hydroxylated α-Al2O3(0001) (15.3 bridging OH/nm²), C atom (bonded to 2 H, and to O of the surface) of intact adsorbed CH2, coverage 0.73 per nm² by r2SCAN ΔSCF on r2SCAN+rVV10 geometries (remark: not checked against measurements; at best metastable, as a reacted form is lower) → C 1s core-level shift with respect to C bound to 4 H atoms in gaseous CH4 -2.37 eV, initial-state term of ΔE_B(C 1s) relative to C attached to 4 H in CH4 gas -0.32 eV, C 1s final-state shift (screening part only) vs. C bonded to 4 H in CH4(g) -2.05 eV
initially unpassivated silver (100) surface with bromine adsorbed to an areal density of 3.0 atoms/nm², 1.33 nm² cell by r2SCAN+rVV10 (remark: this method missed its lab check on level shifts) → work function (WF) 5.02 eV, ΔΦ relative to the unmodified surface 0.75 eV
the aqueous conversion of [Fe(CN)2(H2O)4] (octahedral, quintet, ligand bound by 2 C) to [Fe(CN)2(H2O)4] (octahedral, singlet, ligand bound by 2 C), ligand, in any protonation state: cyanide by LC-ωPBE-D3(BJ)/SMD//B3LYP-D4 with no outer waters (remark: not checked against measurements) → standard Gibbs free energy change at 25 °C 60.0 kJ/mol
diamond-cubic Ge [Fd-3m], Rh on Ge's site, charge -1, no free-carrier scattering by r2SCAN + T-matrix and Boltzmann transport (remark: this method missed its lab check on dopants that give free carriers; rough, as its electronic state depends on the k-points) → lattice thermal conductivity at 300 K for a defect concentration of 1 × 10¹⁷ cm⁻³ 59.6 W/m-K, κ_ph (T = 300 K, n_def = 1 × 10¹⁸ cm⁻³) 55.5 W/m-K, phonon thermal conductivity at 300 K and a defect density of 1 × 10¹⁹ cm⁻³ 44.0 W/m-K, k_ph (300 K, defect conc. 1e20 cm⁻³) 22.9 W/m-K, κ_L at 300 K with 1 × 10²¹ defects/cm³ 6.77 W/m-K
gaseous MgH(OEt)⁻, doublet, anion of: ethoxohydridomagnesium by ωB97X-D3(BJ) → charge on the Mg atom from Hirshfeld population analysis (HPA) -0.09 e, net Hirshfeld charge on the single-atom hydrogen ligand of the central magnesium -0.32 e, ethoxide ligand charge (Hirshfeld) -0.59 e, Hirshfeld N_α − N_β for the Mg atom 0.83, unpaired spin population on the terminal H of the central Mg from Hirshfeld analysis 0.07, Hirshfeld (stockholder) spin population on the OCH₂CH₃ ligand 0.10
the gas-phase ion-pair formation e⁻ + SnH(NH2) → Sn(NH2)⁺ + H⁻ + e⁻ by B2GP-PLYP-D3(BJ)//ωB97X-D3(BJ) (remark: not checked against measurements) → thermochemical threshold E_th(0 K) 8.66 eV
bare Ru(0001) slab, reaction MoO2Cl2 → MoO2Cl* + Cl* at a full inhibitor layer of acetylacetone (enol) (bound by Hacac → C5H7O2* + ½ H2; 2.5 per nm²), less one molecule per cell,, 1.57 nm² cell, gas at 10 Pa by transition-state theory on r2SCAN+rVV10 (remark: not checked against measurements; an upper limit; with estimated vibrations) → log10 of the fraction of impinging molecules that react at 400 °C 0.0
SiF2CH3 adsorbed on Si-terminated tetragonal MoSi2(112) precovered with 14.5 F per nm², 1.24 nm² cell by RPBE//rev-vdW-DF2 (remark: the same calculation in rev-vdW-DF2 missed its lab check on clean surfaces; the surface itself rearranges; the layer rearranges into a higher form than its reference, and a lower one may exist; an adsorbed state may be short-lived; the layer has a lower arrangement that the search missed; may include a further rebuilding of the surface) → reaction energy of formation from gaseous CH4, SiH4, HF and H2 -0.65 eV, adsorption energy penalty vs. the clean surface (positive = weaker binding) 1.82 eV
monoclinic ZrO2 [P21/c], interstitial F next to interstitial H, in its lowest form at each charge by DD-r2SCAN (remark: the pair may not be bound; not checked against measurements) → lowest principal elastic dipole moment at charge -2 and E_F = E_v (positive sign: defect expands the lattice) 2.6 eV, elastic dipole tensor, middle principal component, q = -2, E_F at VBM, positive if the defect expands the lattice 6.9 eV, highest principal component of the elastic dipole tensor, P_max (charge state -2, Fermi level at the valence band maximum, positive for expansion of the host) 10.3 eV
monoclinic HfO2(010) between Pt(111) electrodes, model's 42 Hf atoms bonded to seven O in the monoclinic HfO2(010) in a stack by PBEsol on r2SCAN geometries (remark: atoms' shifts narrowly missed their lab check; one small model of the interface; the shift's zero is unsure by a few tenths of an eV; the frozen core made Hf's shifts 21% too large in test molecules) → average initial-state Hf 4f BE shift vs. the mean BE in m-HfO2(010) at 3–5.5 Å from the metal 0.04 eV, minimum initial-state (IS) core-level shift ΔE_IS of Hf 4f, with the mean binding energy 3 to 5.5 Å away from the metal in monoclinic HfO2(010) taken as zero -0.21 eV, highest initial-state ΔE_B(Hf 4f) relative to the mean E_B between 3 and 5.5 Å from the metal in monoclinic HfO2(010) 0.47 eV
one Ir atom on suspended single-layer 1H-WS2 with a vacancy cluster of one W plus three nearest-neighbour S atoms, cut from the top face, where it lands from above by r2SCAN+rVV10 (remark: this method missed its lab check) → vertical displacement from the sheet midplane, upward positive -0.38 Å
cubic boron arsenide, interstitial nitrogen atom (N_i), in the lowest form on its migration path by DFT (PBEsol) (remark: a rival form or path lies close; not checked against measurements) → lowest principal elastic dipole moment at charge -1 and E_F = E_v (positive sign: defect expands the lattice) 0.2 eV, elastic dipole tensor, middle principal component, q = -1, E_F at VBM, positive if the defect expands the lattice 3.0 eV, highest principal component of the elastic dipole tensor, P_max (charge state -1, Fermi level at the valence band maximum, positive for expansion of the host) 26.3 eV
gas-phase dissociative electron attachment e⁻ + AsMe2(NCO) → AsMe2 + NCO⁻ by ωB97M-V//ωB97X-D3(BJ) (remark: not checked against measurements) → thermochemical threshold E_th(0 K) 0.00 eV
amorphous In-Ga-Zn oxide (In:Ga:Zn = 2:1:1), O atom (bonded to 3 In and 1 Zn; 3.96 Å from the defect) at interstitial H (charge +1; as a hydroxyl; nearest metals Zn at 2.3 Å, Zn at 2.3 Å, In at 2.6 Å, Ga at 2.8 Å and In at 3.0 Å) by HSE06 on r2SCAN geometries (remark: such values missed their lab check; a learned potential made the glass) → oxygen-17 quadrupolar coupling C_Q -3.14 MHz
a-InGaZnO4 obtained at a quenching rate of 270 K ps⁻¹, Ga atom (bonded to 4 O; 3.32 Å from the defect) at an O vacancy (charge +2; the missing O was bonded to 1 In, 1 Ga and 2 Zn; nearest metals Ga at 2.2 Å, In at 2.4 Å, Zn at 2.7 Å, Zn at 2.9 Å and Ga at 3.3 Å) by r2SCAN meta-GGA (remark: not checked against measurements; a learned potential made the glass; without the cell's charged background, about 0.2 eV higher per unit of positive charge; with the core hole its sign may differ) → Ga 1s BE shift (initial state only) vs. mean Ga BE of the defect-free film 0.33 eV, change in the atom's initial-state Ga 1s binding energy on introducing the defect 0.25 eV
amorphous gallium zinc oxide with an atomic Ga:Zn ratio of 5:1, O atom (bonded to 2 Ga and 2 Zn; 3.01 Å from the defect) at interstitial H (charge +1; as a hydroxyl; nearest metals Zn at 2.4 Å, Ga at 2.6 Å, Ga at 2.6 Å, Zn at 2.8 Å and Zn at 2.8 Å) by HSE06 on r2SCAN geometries (remark: such values missed their lab check; a learned potential made the glass) → oxygen-17 quadrupolar coupling C_Q -2.66 MHz
clean TiN(100), reaction Ru(tmm)(CO)3 → Ru(tmm)(CO)2* + CO* (Ru(tmm)(CO)3 = tricarbonyl(trimethylenemethane)ruthenium) at a full inhibitor layer of butanal (bound by butanal → C4H7O* + ½ H2; 5.6 per nm²), 1.78 nm² cell by rev-vdW-DF2//r2SCAN+rVV10 (remark: not checked against measurements; the inhibitors move aside, over an unknown barrier) → reaction energy from the separated reactants to the adsorbed products 1.08 eV
the second transition state in the aqueous cleavage of the Ga-As bond of GaCl2(H2O)-AsH2 (a cluster model of GaAs) by water, 3 further explicit waters, in pure water, hydrolysis; at this point: Ga-As breaks by B3LYP-D4/C-PCM → Ga–As distance to the leaving group 2.661 Å, imaginary frequency magnitude 45 cm⁻¹
a single W adatom at an A step (with a square microfacet) of Pt(111) by RPBE (remark: the same calculation in r2SCAN+rVV10 missed its lab check on metal adatoms; the adatom is metastable, as it's lower once it enters or rearranges the surface) → adsorption energy at the base of the step, with respect to an isolated atom (negative means binding) -7.135 eV
Ir(111) (clean surface), Cl atom (bonded to Hf) of intact adsorbed HfCl4, coverage 0.98 per nm² by RPBE ΔSCF on r2SCAN+rVV10 geometries (remark: not checked against measurements; a charge-transfer final state, so the main line may lie higher) → BE(Cl 2p3/2) + Φ(adsorbate-free surface) − BE(Cl 2p3/2, Cl bonded to Hf in HfCl4 gas) -2.43 eV
amorphous indium gallium oxide with an atomic In:Ga ratio of 1:5, Ga atom (bonded to 4 O; 3.42 Å from the defect) at interstitial H (charge -1; as H on metal; nearest metals Ga at 1.6 Å, Ga at 2.6 Å, Ga at 3.1 Å, Ga at 3.2 Å and Ga at 3.3 Å) by r2SCAN meta-GGA (remark: such values missed their lab check; a learned potential made the glass; usually not the lowest form at this charge; the sign means little, as η is near 1) → ⁷¹Ga QCC (C_Q) 20.5 MHz, EFG tensor asymmetry 0.91
amorphous In-Ga-Zn-O (In:Ga:Zn = 5:1:3), metal with a share of the trapped electrons at an O vacancy (charge 0) by LAK on r2SCAN geometries (remark: such values missed their lab check; a learned potential made the glass) → mean abs(C_Q) of ⁷¹Ga for 4 sites with Ga as that atom 18.3 MHz, magnitude of the weakest ⁷¹Ga NMR quadrupolar coupling C_Q among 4 such Ga sites 14.0 MHz, largest absolute ⁷¹Ga NQCC (C_Q) across 4 sites where that atom is Ga 27.7 MHz, 1σ width of the distribution of ⁷¹Ga quadrupolar coupling magnitudes C_Q over 4 sites where that atom is gallium 6.5 MHz
DEA reaction of an isolated Rh(O2CH) molecule yielding Rh⁻ and neutral O2CH by B2GP-PLYP-D3(BJ)//ωB97X-D3(BJ) (remark: not checked against measurements; an atom's spin-orbit lowering may be too small) → thermochemical threshold E_th(0 K) 2.85 eV
gas-phase dissociative electron attachment e⁻ + BMe2Cl → BMe2⁻ + Cl by ωB97M-V//ωB97X-D3(BJ) (remark: not checked against measurements) → thermochemical threshold E_th(0 K) 5.37 eV
gas-phase reaction GeCl2(NMe2)2 → GeCl2(NMe2) + NMe2 by r2SCAN-D4//PBE0-D3(BJ) (remark: not checked against measurements) → bond dissociation enthalpy (BDE) at 298 K 253.1 kJ/mol
bixbyite In2O3 [Ia-3], interstitial As, charge +3, no free-carrier scattering, 1e20 defects/cm³ by PBEsol (partly with r2SCAN force constants) + T-matrix and Boltzmann transport (remark: the same calculation in r2SCAN missed its lab check on dopants that give free carriers; the defect's scattering is probably a little low; rough, as an atom is too loosely held to be harmonic) → average rate of phonon scattering by defects at 0.5 THz 10 ns⁻¹, average rate of phonon scattering by defects at 1 THz 400 ns⁻¹, average rate of phonon scattering by defects at 1.5 THz 110 ns⁻¹, average rate of phonon scattering by defects at 2 THz 120 ns⁻¹, average rate of phonon scattering by defects at 3 THz 140 ns⁻¹, average rate of phonon scattering by defects at 4 THz 140 ns⁻¹
F on O's site in amorphous In-Ga-Zn oxide (In:Ga:Zn = 3:1:1), at an O site originally bonded to Ga at 2.00 Å, In at 2.19 Å, In at 2.32 Å, In at 2.34 Å by HISS (remark: a learned potential made the glass; not checked against measurements; one site in one model) → reaction energy E_r for occupying the vacant O site from ½F2 (charge state going from 0 to +1, electron chemical potential at the CBM, negative if downhill) -5.79 eV, reaction energy E_r for occupying the vacant O site from ½F2 (charge state going from +2 to +1, electron chemical potential at the CBM, negative if downhill) -5.57 eV
aqueous cleavage of the Al-N bond of Al(OH)2(H2O)-NHAl(OH)2(H2O) (a cluster model of AlN) by H2O2 (keeping its O-O bond), 3 further explicit waters, etchant at 1 mol/L, a path on which the metal first binds the new group by LC-ωPBE-D3(BJ)/SMD//B3LYP-D4 (remark: this method missed its lab check; includes the metal's uptake of water; the metal may hold too few waters; forms with a further bridge, which can be much lower, were left out) → Gibbs energy change ΔG for forming the prereaction complex from the separated reactants at 25 °C -0.6 kJ/mol, free energy of the Al–O bond-forming transition state TS1 relative to the isolated reactants at 25 °C 19.3 kJ/mol, G(first intermediate) − G(separated reactants) at 25 °C (intermediate with the bond intact and a new non-water group on the metal) 10.6 kJ/mol, free energy at 25 °C of the second activated complex (2 hydrogen transfers) relative to the sum of the individual reactant free energies 16.7 kJ/mol, Gibbs free energy of the second intermediate (bond intact, new non-water ligand on the metal) relative to the separated reactants at 25 °C 12.7 kJ/mol, free energy of the third transition state (Al-N bond breaking with hydrogen transfer) with respect to the isolated reactants at 25 °C 63.6 kJ/mol
the gas-phase ion-pair formation e⁻ + SiF3(OCH2CF3) → SiF3⁻ + OCH2CF3⁺ (rearranged) + e⁻ by B2GP-PLYP-D3(BJ)//ωB97X-D3(BJ) (remark: not checked against measurements) → thermochemical threshold E_th(0 K) 10.86 eV
a-Si3N4 surface bearing 4.3 NH2 groups and 4.3 NH groups per nm², reaction Mo(C6H6)2 → Mo(C6H6)* + C6H6, 1.16 nm² cell, gas at 10 Pa by transition-state theory on rev-vdW-DF2//r2SCAN+rVV10 (remark: this method missed its lab check on sticking probabilities; a lower path may exist; a structure isn't fully relaxed; its edge-sharing tetrahedra may be unusually reactive; one patch of a glass that a learned potential made; the saddle may be that of another motion; the slab has a lower form) → log10 of the fraction of impinging molecules that react at 250 °C -18.3
an extra Na atom in amorphous ZrSiO4, charge +1, Fermi level at mid-gap, mean over cells' lowest sites by r2SCAN+rVV10 on r2SCAN geometries (remark: not checked against measurements; a learned potential made the glass) → solution energy relative to bulk Na -2.94 eV, solution energy relative to an isolated Na atom -4.08 eV
N in place of one Ti atom 5.1 Å below the Si/Ti-terminated Ti5Si3(0001) surface, N relaxes off the site by r2SCAN+rVV10 on rescaled rev-vdW-DF2 geometries (remark: the same calculation in rev-vdW-DF2 missed its lab check on pure metals; the slab may have a lower magnetic state) → N-on-Ti defect formation energy E_f (chemical potentials: gas-phase NH3 − 3/2 H2 for N, elemental solid for Ti) 0.91 eV